Simulation summary

| formula | case | theory | remark | result |
|---|---|---|---|---|
| bare Ru(0001) surface | reaction B2H6 → H* + B2H5* (dissociative adsorption), 1.01 nm² cell | r2SCAN+rVV10 | not checked against measurements; other bonds change too | reaction energy (from the separated reactants to the product) -3.67 eV |
| otherwise H-terminated Ge(001)-(2×1) | reaction SiH3* + H* → SiH2* + H2(g) (elimination from an adsorbed fragment; the group's H leaves with the other site's H) at the two atoms of one dimer (Ge-SiH3 and Ge-H), 2.56 nm² cell | RPBE//r2SCAN+rVV10 | not checked against measurements | reaction energy (to the separated products, at the best site found) 1.02 eV |
| organosilicate glass (SiCOH) with two methyl groups to three Si (modelled as Si27C18O45H54) | reaction Si-O + NH3 → Si-NH2 + H-O of one molecule with one Si-O bond, at one 1.63 Å bond picked for a low product, with the attacked Si bonded to 3 O and 1 C, and the leaving O to 2 Si at an angle of 138° to the bond | r2SCAN+rVV10 | this method missed its lab check on reaction energies; the glass is a bond-switching model | reaction energy (from the free gas and the empty glass, negative if favourable) 0.05 eV |
| amorphous SiO2 with 4.1 OH per nm² | reaction O-H* + O-Co(C5H5)* → (O)2Co* + CpH (later ligand exchange; following O-H* + CoCp2 → O-Co(C5H5)* + CpH; the grafted Co is bonded to one O and one OH of the surface), 1.45 nm² cell | ωB97M-V//r2SCAN+rVV10 | not checked against measurements; one patch of a glass that a learned potential made | reaction energy (to the separated products) 1.49 eV; reaction energy (to the adsorbed products, before desorption) 0.37 eV; desorption energy of the gaseous product 1.12 eV |
| clean α-Al2O3(0001) surface | etch step *AlF2 + HF(g) → *AlF2-F + H (on 1 O) (HF splitting its H-F bond; once the site has reacted with 2 HF), 1.37 nm² cell | ωB97M-V//r2SCAN+rVV10 | not checked against measurements | reaction energy (from the separated reactants to the product) -3.42 eV |
| decomposition of adsorbed (CH3)3CNH2 to adsorbed CH3C(CH3)CH3 and NH2 over the Mo/N-terminated (001) surface of β-Mo2N | - | RPBE//rev-vdW-DF2 | not checked against measurements | reaction energy (each species adsorbed separately) 0.04 eV |
| the reaction Mo(acac)2* + O* → Mo(acac)* + CH3C(O)2CHC(CH3)O* on Mo(321) | acac: acetylacetonate | rev-vdW-DF2 | this method puts whole depositions too far uphill | reaction energy (each species adsorbed separately) 0.55 eV |
| Rh(CH2CHCH2)3* dissociation into Rh(CH2CHCH2)2* and CH2CHCH2* on the Al/Rh-terminated RhAl(110) surface | - | rev-vdW-DF2 | this method puts whole depositions too far uphill | reaction energy (each species adsorbed separately) -2.44 eV |
| reaction W((CH3)3CN)(N(CH3)2)2* → W((CH3)3CN)(N(CH3)2)* + N(CH3)2* on Si-terminated tetragonal WSi2(112) | - | r2SCAN+rVV10//rev-vdW-DF2 | this method puts whole depositions too far uphill | reaction energy (each species adsorbed separately) -0.58 eV |
| reaction Ti(N(CH3)2)2(NH)Cl2* → Ti(N(CH3)2)2(HCl)NCl* on N/Ti-terminated TiN(100) | - | r2SCAN+rVV10//rev-vdW-DF2 | this method puts whole depositions too far uphill | reaction energy (each species adsorbed separately) 1.84 eV |
| Rh(111) with 4.0 Cl per nm² on its terrace | etch step *RhCl2 + *Cl → RhCl3(g) (the Rh is an adatom, and takes Cl from the terrace), 0.99 nm² cell | RPBE//r2SCAN+rVV10 | not checked against measurements; its electronic state is in doubt; r2SCAN+rVV10's magnetism here may be an artefact | reaction energy (to the adsorbed products, before desorption) 0.22 eV; reaction energy (to the adsorbed product in its lowest form found) 0.02 eV |
| bare Pt(111) surface | reaction Hf(NMe2)4 → C8H23HfN4* + H* (by C-H scission; Hf(NMe2)4 = tetrakis(dimethylamido)hafnium) at a full inhibitor layer of butanethiol (bound by BuSH → C4H9S* + ½ H2; 5.4 per nm²), 1.67 nm² cell | rev-vdW-DF2//r2SCAN+rVV10 | not checked against measurements; a product has no bond to the surface, and might desorb; a surface atom is drawn up, over an unknown barrier | reaction energy (from the separated reactants to the adsorbed products) 1.46 eV |